Calculated properties

LiNdSn2O6 (space group Pmc21) | DFT (r2SCAN) | density: 6.53 g/cm³ | decomposition energy ΔEd (compound minus competing phases): 48 meV per atom
Bi4Rh3IrS4 (space group R3) | DFT (r2SCAN) | density: 10.29 g/cm³ | decomposition energy ΔEd (compound minus competing phases): -1 meV per atom | cohesive energy: 4.16 eV per atom
perovskite DyVO3 | DFT (r2SCAN) | density: 7.77 g/cm³ | decomposition energy ΔEd (compound minus competing phases): -50 meV per atom
Nb3AlC2 (space group P63/mmc) | DFT (r2SCAN) | density: 6.79 g/cm³ | decomposition energy ΔEd (compound minus competing phases): -1 meV per atom | cohesive energy: 6.98 eV per atom | density of states at the Fermi level: 0.24 per eV per atom
Ba2MoN3 (space group Cmce) | DFT (r2SCAN) | density: 5.80 g/cm³ | decomposition energy ΔEd (compound minus competing phases): 31 meV per atom | cohesive energy: 5.00 eV per atom | density of states at the Fermi level: 0.38 per eV per atom
Ni2ZnGa (space group Fm-3m) | DFT (r2SCAN) | density: 8.94 g/cm³ | decomposition energy ΔEd (compound minus competing phases): 3 meV per atom | cohesive energy: 3.74 eV per atom | density of states at the Fermi level: 0.50 per eV per atom
Mg3Rh2Hg (space group C2/m) | DFT (r2SCAN) | density: 8.23 g/cm³ | decomposition energy ΔEd (compound minus competing phases): 27 meV per atom | cohesive energy: 3.16 eV per atom | density of states at the Fermi level: 0.24 per eV per atom
Ti5Si3C (space group P63/mcm) | DFT-PBEsol | density: 4.59 g/cm³ | decomposition energy ΔEd (compound minus competing phases): -22 meV per atom | density of states at the Fermi level: 0.59 per eV per atom
Li2CdSiTe4 (space group I-4) | r²SCAN+rVV10 | density: 4.51 g/cm³ | decomposition energy ΔEd (compound minus competing phases): 5 meV per atom | cohesive energy: 3.02 eV per atom
SmPtGa4 (space group Cmcm) | DFT (r2SCAN) | density: 9.35 g/cm³ | decomposition energy ΔEd (compound minus competing phases): 16 meV per atom | density of states at the Fermi level: 0.26 per eV per atom
GaHf6N3 (space group P21/m) | DFT (r2SCAN) | density: 12.85 g/cm³ | decomposition energy ΔEd (compound minus competing phases): 104 meV per atom | cohesive energy: 6.80 eV per atom | density of states at the Fermi level: 0.44 per eV per atom
TaSb7F40 (space group P-1) | rev-vdW-DF2 | density: 4.21 g/cm³ | decomposition energy ΔEd (compound minus competing phases): 11 meV per atom